First-principles data

According to r2SCAN+D3(BJ), CaGeO3 perovskite (Pnma) (-2.25% biaxial strain in the (100) plane, other dimensions held) (remark: without LO-TO splitting) has a highest zone-center phonon frequency of 866 cm⁻¹.
According to GGA-PBEsol, BSi2P (I-42d) (remark: without LO-TO splitting) has a highest zone-center phonon frequency of 763 cm⁻¹.
According to PET-OMat-S (machine-learned potential), NbVIr₂ (P4/mmm) (remark: without LO-TO splitting) has a highest zone-center phonon frequency of 287 cm⁻¹.
According to rVV10, YFClI (R3m) (remark: without LO-TO splitting) has a highest zone-center phonon frequency of 332 cm⁻¹.
At the r²SCAN level, L12 FePd3 (Pm-3m) (at 10 GPa) (remark: without LO-TO splitting) shows a highest zone-center phonon frequency of 244 cm⁻¹.
At the r²SCAN level, GaAl₂As₂Sb (Imm2) (under biaxial strain of +2.4% in the (010) plane) (remark: without LO-TO splitting) shows a highest zone-center phonon frequency of 340 cm⁻¹.
According to r²SCAN, CV2 (P-3m1) (remark: without LO-TO splitting) has a highest zone-center phonon frequency of 684 cm⁻¹.
At the GGA-PBEsol level, MoP₂ (C2/m) (under biaxial strain of -1.5% in the (001) plane) (remark: without LO-TO splitting) shows a highest zone-center phonon frequency of 501 cm⁻¹.
At the r²SCAN level, Sc₂HfInC (P4/mmm) (+1.5% uniaxial deformation along [110]) (remark: without LO-TO splitting) shows a highest zone-center phonon frequency of 539 cm⁻¹.
According to HSE06+D3(BJ), Cu₂SnCl₆ (R3) (under biaxial strain of -3% in the (0001) plane) (remark: without LO-TO splitting) has a highest zone-center phonon frequency of 324 cm⁻¹.
According to r²SCAN, GeSi₂C₃ (P3m1) (constrained to the TiSi₂C₃ lattice) (remark: without LO-TO splitting) has a highest zone-center phonon frequency of 882 cm⁻¹.
At the SevenNet-l3i5 (machine-learned potential) level, Al₂PTaO₈ (Cmmm) (remark: without LO-TO splitting) shows a highest zone-center phonon frequency of 902 cm⁻¹.